PBE gives Nb4W3Mo (Pm) (-1.5% biaxial strain in the (001) plane) a volume of 16.7 Å³/atom. rev-vdW-DF2 predicts that PdPtSi2 (Pmc21) (+2% uniaxial strain along [001]) has a volume of 15.3 Å³/atom. PBE predicts that Hg5S7SeZn3 (P3m1) (-1% biaxial strain in the (11-20) plane) has a volume of 24.6 Å³/atom. revPBE predicts that wurtzite GeSi has a volume of 22.4 Å³/atom. MACE-MPA-0 (machine-learned potential) gives AlGaInP3 (Cm) (-1.6% biaxial strain in the (100) plane) a volume of 22.2 Å³/atom. PBEsol predicts that Al4Ni3Pt (P4/mmm) has a volume of 12.4 Å³/atom. LDA predicts that Al2CaHfO6 (P4/mmm) has a volume of 9.4 Å³/atom. PET-MAD-S 1.6 (machine-learned potential) gives Ge2Si3Sn5 (R3m) (-1.5% uniaxial strain along [0001]) a volume of 27.8 Å³/atom.